{"formula": "Sr2P", "sg": "R-3m", "xc": "HISS", "density of states within about 0.4 eV of the Fermi energy [states/eV per atom]": 0.401}
{"formula": "Al8As3N5", "sg": "I-4m2", "xc": "DFT (PBEsol)", "density of states within about 0.4 eV of the Fermi energy [states/eV per atom]": 0.167, "highest Gamma-point phonon wavenumber of the calculated cell [cm⁻¹]": 630.1, "energy relative to the composition-weighted average of AlAs and AlN in their F-43m forms [meV/atom]": 379.0}
{"formula": "GaFe2B2", "sg": "P2/m", "xc": "DFT (r2SCAN)", "density of states within about 0.4 eV of the Fermi energy [states/eV per atom]": 0.256, "spin polarization near the Fermi level [%]": -4.59, "highest Gamma-point phonon wavenumber of the calculated cell [cm⁻¹]": 921.0, "largest on-site spin moment [μ_B]": 1.609}
{"formula": "MoNb3S8", "sg": "R3m", "xc": "rev-vdW-DF2", "density of states within about 0.4 eV of the Fermi energy [states/eV per atom]": 0.638}
{"formula": "ZnNiSr2N", "sg": "P4/mmm", "xc": "DFT (r2SCAN)", "density of states within about 0.4 eV of the Fermi energy [states/eV per atom]": 0.691}
{"formula": "La6AsP3Se2", "sg": "C2", "xc": "r2SCAN+SOC", "density of states within about 0.4 eV of the Fermi energy [states/eV per atom]": 0.333, "energy relative to the composition-weighted average of La3As2Se and La3P2Se in their Immm forms [meV/atom]": 0.976}
{"formula": "Ta2Zr2SiGe", "sg": "Imma", "case": "(001) biaxial strain, ε_∥ = +2%, ε_⊥ = 0", "xc": "DFT (PBEsol)", "density of states within about 0.4 eV of the Fermi energy [states/eV per atom]": 0.461, "strain energy per atom [meV/atom]": 17.55, "average in-plane stress (σ_xx + σ_yy)/2 (tensile > 0) [GPa]": 7.409}
{"formula": "W8Al3C", "sg": "P422", "xc": "DFT (LDA)", "density of states within about 0.4 eV of the Fermi energy [states/eV per atom]": 0.644}
{"formula": "CuLa2", "sg": "Pnnm", "xc": "r2SCAN+SOC", "density of states within about 0.4 eV of the Fermi energy [states/eV per atom]": 1.444}
{"formula": "Ru2CaP2", "sg": "Fmmm", "xc": "DFT (PBEsol)", "remark": "doubtful: it relaxed to a cell whose proportions differ from the given one's by over 8%", "density of states within about 0.4 eV of the Fermi energy [states/eV per atom]": 0.324}
{"formula": "Ca2Pt2Ga", "sg": "C2/m", "xc": "DFT (LDA)", "density of states within about 0.4 eV of the Fermi energy [states/eV per atom]": 0.430}
{"formula": "ZrGe", "sg": "P2_1/m", "xc": "rev-vdW-DF2", "density of states within about 0.4 eV of the Fermi energy [states/eV per atom]": 0.380}
{"formula": "AuPd2", "sg": "Fm-3m", "xc": "OFR2", "density of states within about 0.4 eV of the Fermi energy [states/eV per atom]": 1.756}
{"formula": "RuMo2Nb3", "sg": "P4/mmm", "xc": "hybrid DFT (HSE06)", "density of states within about 0.4 eV of the Fermi energy [states/eV per atom]": 0.478}
{"formula": "Y2PTe", "sg": "C2/m", "xc": "hybrid DFT (HSE06)", "density of states within about 0.4 eV of the Fermi energy [states/eV per atom]": 0.305}
{"formula": "InAlIr6V4", "sg": "I4/mmm", "xc": "DFT (r2SCAN)", "density of states within about 0.4 eV of the Fermi energy [states/eV per atom]": 0.800, "highest Gamma-point phonon wavenumber of the calculated cell [cm⁻¹]": 319.0}
{"formula": "Ir3Nb", "sg": "Pm-3m", "xc": "DFT (r2SCAN)", "density of states within about 0.4 eV of the Fermi energy [states/eV per atom]": 0.378}
{"formula": "In4SiGeS2Te4", "sg": "Amm2", "case": "under 1.5 GPa", "xc": "OFR2", "density of states within about 0.4 eV of the Fermi energy [states/eV per atom]": 0.386}
{"formula": "Cu3SbTe4", "sg": "C2/m", "xc": "MS0", "density of states within about 0.4 eV of the Fermi energy [states/eV per atom]": 0.404}
{"formula": "Ni3Ti", "sg": "Fmmm", "xc": "hybrid DFT (HSE06)", "density of states within about 0.4 eV of the Fermi energy [states/eV per atom]": 0.450, "highest Gamma-point phonon wavenumber of the calculated cell [cm⁻¹]": 271.7}
{"formula": "Pt3NiW", "sg": "Cm", "xc": "SCAN", "density of states within about 0.4 eV of the Fermi energy [states/eV per atom]": 0.902}
{"formula": "Hf2ZrTa3Cu2", "sg": "I4mm", "xc": "DFT (r2SCAN)", "density of states within about 0.4 eV of the Fermi energy [states/eV per atom]": 0.910, "highest Gamma-point phonon wavenumber of the calculated cell [cm⁻¹]": 198.4, "energy relative to the composition-weighted average of HfZr2Cu and HfTa2Cu in their P4/mmm forms [meV/atom]": 35.95}
{"formula": "Ti4Zn", "sg": "I4/mmm", "xc": "DFT (PBEsol)", "remark": "doubtful: it relaxed to a cell whose proportions differ from the given one's by over 8%", "density of states within about 0.4 eV of the Fermi energy [states/eV per atom]": 1.220}
{"formula": "WMoV2", "sg": "Pmmm", "xc": "mBEEF", "density of states within about 0.4 eV of the Fermi energy [states/eV per atom]": 0.907, "energy relative to the composition-weighted average of VMo and VW in their Cmmm forms [meV/atom]": -0.214}
{"formula": "Rh9V2Ti", "sg": "P-3m1", "xc": "rev-vdW-DF2", "density of states within about 0.4 eV of the Fermi energy [states/eV per atom]": 0.718}
{"formula": "VAg2BaS4", "sg": "I222", "xc": "DFT (LDA)", "density of states within about 0.4 eV of the Fermi energy [states/eV per atom]": 0.369, "spin polarization near the Fermi level [%]": 72.40, "largest on-site spin moment [μ_B]": 0.921}
{"formula": "Ni4Se3O", "sg": "I-42m", "xc": "DFT (PBEsol)", "remark": "doubtful: it relaxed to a cell whose proportions differ from the given one's by over 8%", "density of states within about 0.4 eV of the Fermi energy [states/eV per atom]": 0.876, "highest Gamma-point phonon wavenumber of the calculated cell [cm⁻¹]": 493.0, "energy relative to the composition-weighted average of NiO and NiSe in their P42/mmc forms [meV/atom]": 101.6}
{"formula": "PtNi2Co6Ti3", "sg": "C2/m", "xc": "DFT (r2SCAN)", "remark": "doubtful", "density of states within about 0.4 eV of the Fermi energy [states/eV per atom]": 0.520, "spin polarization near the Fermi level [%]": -82.35, "highest Gamma-point phonon wavenumber of the calculated cell [cm⁻¹]": 304.0, "largest on-site spin moment [μ_B]": 1.385, "energy relative to the composition-weighted average of TiCo2Pt and TiCo2Ni in their P4/mmm forms [meV/atom]": 11.46}
{"formula": "SnVZr", "sg": "I4/mmm", "xc": "DFT (r2SCAN)", "density of states within about 0.4 eV of the Fermi energy [states/eV per atom]": 0.662, "highest Gamma-point phonon wavenumber of the calculated cell [cm⁻¹]": 276.0}
{"formula": "InSi", "sg": "Cmcm", "xc": "LAK", "density of states within about 0.4 eV of the Fermi energy [states/eV per atom]": 0.404}
{"formula": "Sc3Ru2Ni", "sg": "P4/mmm", "xc": "DFT (r2SCAN)", "density of states within about 0.4 eV of the Fermi energy [states/eV per atom]": 0.504}
{"formula": "NbSc2SiO7", "sg": "Cm", "case": "in the unit cell of Sc2NbVO7", "xc": "AM05+U", "remark": "doubtful: a missing or small moment may come from starting with too little spin, or none", "density of states within about 0.4 eV of the Fermi energy [states/eV per atom]": 0.421}